Calculated properties

| compound | space group | theory | result |
|---|---|---|---|
| AgZn3 | P63/mmc | DFT-r2SCAN | imaginary dielectric function ε2 (interband only) at 0.5 eV 26; imaginary dielectric function ε2 (interband only) at 0.75 eV 9.0; imaginary dielectric function ε2 (interband only) at 1 eV 7.8; imaginary dielectric function ε2 (interband only) at 1.25 eV 6.4; imaginary dielectric function ε2 (interband only) at 1.5 eV 5.6; imaginary dielectric function ε2 (interband only) at 2 eV 26 |
| HfFe4Au | F-43m | DFT-r2SCAN | imaginary dielectric function ε2 (interband only) at 3 eV 13; imaginary dielectric function ε2 (interband only) at 5 eV 9.9 |
| Sr2PtAu3In4 | P-4m2 | DFT-r2SCAN | imaginary dielectric function ε2 (interband only) at 0.5 eV 71; imaginary dielectric function ε2 (interband only) at 0.75 eV 53; imaginary dielectric function ε2 (interband only) at 1 eV 41; imaginary dielectric function ε2 (interband only) at 1.25 eV 26; imaginary dielectric function ε2 (interband only) at 1.5 eV 24; imaginary dielectric function ε2 (interband only) at 2 eV 13 |
| W2MoMnB4 | Pmm2 | DFT-r2SCAN | imaginary dielectric function ε2 (interband only) at 0.5 eV 65; imaginary dielectric function ε2 (interband only) at 0.75 eV 52; imaginary dielectric function ε2 (interband only) at 1 eV 46; imaginary dielectric function ε2 (interband only) at 1.25 eV 35; imaginary dielectric function ε2 (interband only) at 1.5 eV 30; imaginary dielectric function ε2 (interband only) at 2 eV 23 |
| Ba2Ga3Si | P-6m2 | DFT-r2SCAN | imaginary dielectric function ε2 (interband only) at 3 eV 10; imaginary dielectric function ε2 (interband only) at 5 eV 8.5 |
| RhIrGe4 | C2/c | DFT-r2SCAN | imaginary dielectric function ε2 (interband only) at 3 eV 11; imaginary dielectric function ε2 (interband only) at 5 eV 9.4 |
| LaAu2InAl | P4/nmm | DFT-r2SCAN | imaginary dielectric function ε2 (interband only) at 0.5 eV 56; imaginary dielectric function ε2 (interband only) at 0.75 eV 27; imaginary dielectric function ε2 (interband only) at 1 eV 22; imaginary dielectric function ε2 (interband only) at 1.25 eV 22; imaginary dielectric function ε2 (interband only) at 1.5 eV 21; imaginary dielectric function ε2 (interband only) at 2 eV 15 |
| YCu2Ga3 | P6/mmm | DFT-r2SCAN | imaginary dielectric function ε2 (interband only) at 3 eV 16; imaginary dielectric function ε2 (interband only) at 5 eV 9.1 |